[PBE0-D3(BJ)] gaseous W(NtBu)2(OiPr)2: dipole moment = 0.96 D, highest occupied molecular orbital (HOMO) energy = -6.36 eV, calculated E_gap (HOMO-LUMO) = 6.08 eV, zero-point vibrational energy (ZPVE) = 1180.4 kJ mol⁻¹, standard molar entropy at 298 K = 722 J/(mol K), harmonic frequency of the strongest IR band = 1022 cm-1
[ωB97M-V without VV10//ωB97X-D3(BJ)] gaseous SiF(OMe)2, name: fluorodimethoxosilicon: dipole moment = 2.39 D
[ωB97M-V without VV10//ωB97X-D3(BJ)] gaseous MnBr(CO), name: bromo(carbonyl)manganese: dipole moment = 2.35 D
[ωB97X-D3(BJ)] gaseous RuH(OSi(NH2)3)(C6H6): dipole moment = 3.89 D
[scalar-relativistic r²SCAN] an isolated pair of neutral Li and Cd atoms, lowest electronic state found, positive if the Cd end is positive: μ(R = 1.4 Å) = -2.45 D, μ(R = 1.5 Å) = -2.42 D, μ(R = 1.6 Å) = -2.41 D, μ(R = 1.8 Å) = -2.45 D, μ(R = 2 Å) = -0.12 D, μ(R = 2.2 Å) = -0.54 D
[ωB97X-D3(BJ)] gaseous Rh(N(CH3)2)(CO)2: dipole moment = 1.55 D
[ωB97X-D3(BJ)] gaseous CrO(CH3O)(OH)Cl2: dipole moment = 3.80 D
[PBE0-D3(BJ)] gaseous In(NHMe)3: dipole moment = 1.57 D, highest occupied molecular orbital (HOMO) energy = -6.03 eV, calculated E_gap (HOMO-LUMO) = 5.15 eV, zero-point vibrational energy (ZPVE) = 420.0 kJ mol⁻¹, standard molar entropy at 298 K = 460 J/(mol K), harmonic frequency of the strongest IR band = 2980 cm-1